Computed values

Sc5Al3N8 (space group P2/m, monoclinic), Pm-ordered, unlike-pair fraction 54% | PBE+D2 (remark: doubtful: it includes the strain energy of another functional's geometry) | formation energy from the elements: -1.65 eV atom⁻¹
alpha-SrSi2 | r²SCAN (remark: without LO-TO splitting) | highest optical phonon frequency at Γ: 411 cm^-1
LuGaAl2O6 (space group R3, rhombohedral) | MACE-MPA-0 (machine-learned potential) | V/N: 10.1 Å3/atom
GeBiSb3Te7 (space group P3m1) | LDA (remark: doubtful: the gap is so narrow that the bands may be inverted) | harmonic mean of the directional hole effective masses: 0.099 m_0
TaN (space group P63mc) | PBE (remark: doubtful) | average band velocity magnitude at E_F: 2.876 10⁵ m/s
CuGaPCl (space group I212121, orthorhombic) | PBE | distance from phosphorus to the furthest atom in its first coordination sphere: 2.306 Å
WMoS4, 2D slab | r²SCAN (remark: doubtful: it includes the strain energy of another functional's geometry) | formation energy from the elements: -0.96 eV atom⁻¹
SrPbHfTiO6 (space group Pmmm, orthorhombic), under biaxial strain of -1.5% in the (001) plane | PBEsol (remark: doubtful) | electron effective mass: 0.73 m_0
HfZr2TiO8 (space group Pm) | GW (G0W0 from PBE) | calculated lowest direct band-gap energy E_dir: 5.725 eV
TiTaW2Co12 (space group Amm2, orthorhombic), +1.5% equibiaxial strain in (001), other strain components zero | EAM (force field) | strain energy per atom: 7.271 meV atom⁻¹ | direction-averaged in-plane stress σ_ip (positive for tension): 6.052 GPa
SrSnO3 (space group Pm-3m, cubic), cell parameters taken from SrTiO3 | r²SCAN | lowest zone-center optical phonon frequency (negative if imaginary): 139.2 cm^-1
Mo10Ge3Si3 (space group Fmm2, orthorhombic), uniaxial [100] strain of -2.4%, laterally clamped | PBE | mean nearest-neighbour distance: 2.519 Å | shortest Ge–X distance (X in the first shell): 2.558 Å | distance from germanium to the furthest atom in its first coordination sphere: 2.794 Å